Computed values

polar orthorhombic (Pca21) Hf0.5Zr0.5O2 with Ge on 3.12% of the cation sites and Ce on 3.12% of the cation sites (stress-free, one quasi-random Hf15Zr15GeCeO64 cell) was studied in r2SCAN, where its average clamped static dielectric constant equals 24.4, its static dielectric constant along the long a axis at fixed strain equals 20.7, its low-frequency dielectric constant along [010], clamped cell equals 26.5 and its κ along the polar axis c (static, fixed strain) equals 26.1. Within PBEsol, a (110) superlattice of perovskite BaTiO3 and CaTiO3 (1 and 1 cation planes in turn, stress-free, space group Amm2, pseudocubic axes a ≤ b, single domain at 0 K and fixed strain) (remark: the same calculation in r2SCAN+rVV10 missed its lab check; functionals give different forms of the perovskite cell; the cell is polar, so this may be a frozen ferroelectric's response) is found to have an average total (electronic + ionic) dielectric constant of 37.7, an out-of-plane static dielectric constant of 33.3, a static dielectric constant ε0 in the a direction of 46.5, a static dielectric tensor component εbb of 17.0 and a static permittivity parallel to the c axis of 49.6. polar orthorhombic (Pca21) ZrO2 with Zn on 3.12% of the cation sites and compensating vacancies on 1.56% of the O sites ((001) film at +2% biaxial strain, one quasi-random Zr31ZnO63 cell) was studied in r2SCAN (remark: not checked against measurements), where its average clamped static dielectric constant equals 28.5, its static relative permittivity εr along the film normal at constant strain equals 30.7, its one third of the trace of the optical dielectric tensor equals 4.96, its static dielectric constant along the long a axis at fixed strain equals 22.2, its low-frequency dielectric constant along [010], clamped cell equals 32.5 and its κ along the polar axis c (static, fixed strain) equals 30.7. KTaO3 (perovskite) ((111) film at 0% biaxial strain, space group Pm-3m, pseudocubic axes a ≤ b ≤ c, single domain at 0 K and fixed strain) was studied in LDA (remark: the same calculation in r2SCAN+rVV10 missed its lab check; the soft mode is very sensitive to the pseudopotentials), where its average total (electronic + ionic) dielectric constant equals 159, its zero-frequency dielectric constant for E ⊥ film plane equals 157, its static dielectric constant ε0 in the a direction equals 159, its static dielectric tensor component εbb equals 159 and its static permittivity parallel to the c axis equals 159. HfO2 in the monoclinic P21/c phase, Y substituting on 3.12% of cation sites and F on 1.56% of anion sites (unstressed, disorder represented by a single Hf31YO63F quasirandom cell) was studied in r2SCAN+rVV10, where its average clamped static dielectric constant equals 17.1, its smallest principal value of εr^S (static) equals 14.1, its middle eigenvalue of the static dielectric tensor at fixed strain equals 17.9 and its largest principal static dielectric constant at fixed strain equals 19.4. HfO2:(Y,V) in the polar Pca2₁ phase, on 9.38% and 9.38% of cation sites respectively (unstressed, disorder represented by a single Hf26Y3V3O64 quasirandom cell) was studied in LDA (remark: linear only in small fields; functionals disagree widely), where its average clamped static dielectric constant equals 32.5, its static dielectric constant along the long a axis at fixed strain equals 27.8, its low-frequency dielectric constant along [010], clamped cell equals 34.8 and its κ along the polar axis c (static, fixed strain) equals 34.9. Within r2SCAN+rVV10, monoclinic (P21/c) ZrO2 with Ga on 12.5% of the cation sites and compensating vacancies on 3.12% of the O sites (clamped to the polar phase's (111) plane at 0% biaxial strain, in its own lowest orientation, one quasi-random Zr28Ga4O62 cell) (remark: not checked against measurements; the monoclinic phase is strongly distorted) is found to have an average clamped static dielectric constant of 25.0, a static permittivity normal to the film at fixed strain, with its long axis at about 55° to the film's normal, its twofold axis at about 55° to the film's normal and the normal within its acute angle of 21.2, a one third of the trace of the optical dielectric tensor of 4.71, a smallest principal value of εr^S (static) of 17.1, a middle eigenvalue of the static dielectric tensor at fixed strain of 22.8 and a largest principal static dielectric constant at fixed strain of 35.1. tetragonal (P42/nmc) Hf0.5Zr0.5O2 with Ti on 12.5% of the cation sites (clamped to the polar phase's (111) plane at -2% biaxial strain, in its own lowest orientation, one quasi-random Hf14Zr14Ti4O64 cell) was studied in LDA (remark: the same calculation in r2SCAN+rVV10 missed its lab check; the tetragonal cell is distorted, and is tetragonal only on average; linear only in small fields), where its average clamped static dielectric constant equals 44.4, its clamped static out-of-plane κ for a fourfold axis about 55° to the film normal equals 31.7, its smallest principal value of εr^S (static) equals 21.0, its middle eigenvalue of the static dielectric tensor at fixed strain equals 37.0 and its largest principal static dielectric constant at fixed strain equals 75.2.